DFT results

| Formula | System | Functional | Remark | Result |
|---|---|---|---|---|
| near-surface O out-diffusion in Ru(10-11) | least strongly bound atom of the O adlayer (10.6 nm⁻², 7 per cell), from its lowest-energy site within 2.15 Å below the surface to its lowest-energy adsorption site, other adatoms remaining on the surface | r2SCAN+rVV10 on rescaled rev-vdW-DF2 geometries | not checked against measurements; a host atom moved far off its site | effective barrier for the overall process, ZPE not included 0.38 eV |
| F out-diffusion at the Si/Ti-terminated TiSi(210) surface | axes b < c < a, the most weakly bound atom of an adsorbed layer of 5.1 F atoms/nm² (5 per cell), with the others left on the surface, from its most stable site up to 2.15 Å deep to that on the surface | BEEF-vdW on rescaled rev-vdW-DF2 geometries | not checked against measurements | effective barrier for the overall process, ZPE not included 0.35 eV |
| HfF4(100) facet | ligand transfer F* + In(CH3)3 → CH3* + InF(CH3)2, which hands CH3 to a top Hf atom (originally bonded to 6 F), simulation cell with a 1.52 nm² cross-section parallel to the surface | ωB97M-V//r2SCAN+rVV10 | r2SCAN+rVV10 missed its lab check on barriers; a more strongly bound state lies off this path | effective barrier including desorption, defined as the largest rise from any state to a later state 2.17 eV |
| inward H diffusion at the C54 TiSi2(131) surface with Si/Ti termination | axes a < b < c, 1.4 H atoms/nm², from its most stable site up to 2.15 Å deep to that 2.15 to 4.3 Å deep | RPBE on rescaled rev-vdW-DF2 geometries | not checked against measurements | effective barrier for the overall process, ZPE not included 0.38 eV |
| MgF2(110) facet | ligand transfer F* + SiCl3(CH3) → Cl* + SiFCl2(CH3), which hands Cl to a top Mg atom (originally bonded to 5 F), simulation cell with a 1.58 nm² cross-section parallel to the surface | RPBE//r2SCAN+rVV10 | r2SCAN+rVV10 missed its lab check on barriers; a more strongly bound state lies off this path | effective barrier including desorption, defined as the largest rise from any state to a later state 0.96 eV |
| (100) surface of β-ZrF4 with one ZrF4 unit added | ligand transfer F* + BCl3 → Cl* + BFCl2, which hands Cl to the added Zr atom (originally bonded to 6 F), simulation cell with a 1.54 nm² cross-section parallel to the surface | r2SCAN+rVV10 | this method missed its lab check on barriers; a more strongly bound state lies off this path | effective barrier including desorption, defined as the largest rise from any state to a later state 0.34 eV |
| near-surface H out-diffusion in Mo(111) | weakest-bound H_ads of 8 per cell (15.5 atoms nm⁻²), starting 2.15–4.3 Å below the surface and ending in the first 2.15 Å below it, both at minimum-energy sites, coadsorbates staying on the surface | rev-vdW-DF2 | not checked against measurements; the saddle leads to a state with another adatom moved | effective barrier for the overall process, ZPE not included 0.24 eV; ZPE(TS) − ZPE(IS) -0.05 eV; preexponential factor A at 300 °C 1.1e+13 s⁻¹ |
| low quartz SiO2(10-10) with 7.6 vicinal silanols per square nanometre | etch step (*O)3Si(OH) + H2O(g) + H2O(g) → (*O)2Si(OH)2 + *OH + H2O(g) (H2O breaking the Si-O back bond, with a second H2O as the proton's relay), computational cell spanning 1.31 nm² in the surface plane | RPBE//r2SCAN+rVV10 | r2SCAN+rVV10 missed its lab check on barriers; a better way to the gas may need less; a lower path may exist | overall reaction barrier, taken as the greatest climb from any state to a later one on the energy profile including desorption 3.06 eV |
| Si0.5Ge0.5(100)-(2×1), with one H on each dimer atom | etch step (*Ge)2(*SiH)Ge• + CF3I(g) → (*Ge)2(*SiH)GeI + CF3(g) (the dangling bond taking I from CF3I), 1.22 nm² cell | HSE06-D3(BJ)//r2SCAN+rVV10 with a ωB97M-V cluster correction | r2SCAN+rVV10 missed its lab check on barriers; no saddle was found; one random arrangement of the alloy; semilocal DFT tends to lower or remove radicals' barriers; the barrier from the intact adsorbed state is unknown | overall reaction barrier, taken as the greatest climb from any state to a later one on the energy profile including desorption 0.11 eV |
| hydroxylated hexagonal La2O3(0001), with 10.0 OH per nm² | etch step *La + *OH + HF(g) → *La-F + H2O(g) (HF turning OH into H2O), computational cell spanning 1.20 nm² in the surface plane | r2SCAN+rVV10 | not checked against measurements; a better way to the gas may need less; a higher saddle may lie on the way; the saddle covers only a later part of the step; the surface has many forms, and lower ones may exist; the surface is metastable, as it has a lower form | overall reaction barrier, taken as the greatest climb from any state to a later one on the energy profile including desorption 1.04 eV |
| near-surface N out-diffusion in Cu(100) | least strongly bound atom of the N adlayer (5.1 nm⁻², 3 per cell), from its lowest-energy site within 2.15 Å below the surface to its lowest-energy adsorption site, other adatoms remaining on the surface | rev-vdW-DF2 | not checked against measurements | effective barrier for the overall process, ZPE not included 0.49 eV; ZPE(TS) − ZPE(IS) -0.02 eV; preexponential factor A at 300 °C 7.2e+12 s⁻¹ |
| β-Si3N4(0001) (NH2: 6.0/nm², NH: 6.0/nm²) | reaction N-H* + N-Ga(NH2)2* → (N)2Ga(NH2)* + NH3 (condensation; following N-H* + GaMe3 → N-GaMe2* + CH4 and then N-GaMe2* + NH3 → N-GaMe(NH2)* + CH4 and then N-GaMe(NH2)* + NH3 → N-Ga(NH2)2* + CH4; the grafted Ga is bonded to one N and one NH2 of the surface), calculated in a cell of 1.50 square nanometers | HSE06-D3(BJ)//r2SCAN+rVV10 | not checked against measurements; a higher saddle may lie on the way; the path ends above the lowest product, and the step's own rise may be far lower; the saddle covers only part of the step | overall barrier for reaction and desorption, taken as the largest uphill energy difference from any earlier to any later state 0.98 eV |
| hydroxylated alpha-Al2O3 (0001) surface with 15.3 bridging OH groups per square nanometre | reaction O-AlBr2* + H2O → O-AlBr(OH)* + HBr (co-reactant's ligand exchange; following O-H* + AlBr3 → O-AlBr2* + HBr; the grafted Al is bonded to one O and two OH of the surface), cell cross-section 1.37 nm² parallel to the surface | HSE06-D3(BJ)//r2SCAN+rVV10 | r2SCAN+rVV10 missed its lab check on barriers; a lower path may exist; other bonds change too; the saddle may be that of another motion | energetic span of the reaction path, desorption included (largest rise from any state to a later one) 1.12 eV |
| LiF(100) facet | ligand transfer F* + ZrCl4 → Cl* + ZrFCl3, which hands Cl to a top Li atom (originally bonded to 5 F), simulation cell with a 1.18 nm² cross-section parallel to the surface | ωB97M-V//r2SCAN+rVV10 | r2SCAN+rVV10 missed its lab check on barriers; a more strongly bound state lies off this path; no saddle was found | effective barrier including desorption, defined as the largest rise from any state to a later state 1.04 eV |